Computed values

perovskite CaTiO3 with 1 Sr for Ca and 1 Hf for Ti in 8 formula units, one quasi-random cell, stress-free, space group P1, pseudocubic axes a ≤ b ≤ c
functional: PBEsol on r2SCAN+rVV10 geometries
remark: not checked against measurements
mean Born dynamical charge of titanium in the a direction: 6.79 e
mean titanium dynamical effective charge along the b axis: 6.57 e
mean Ti Born charge Z* parallel to the c axis: 6.62 e
mean Born dynamical charge of hafnium in the a direction: 6.30 e
mean hafnium dynamical effective charge along the b axis: 6.27 e
mean Hf Born charge Z* parallel to the c axis: 6.38 e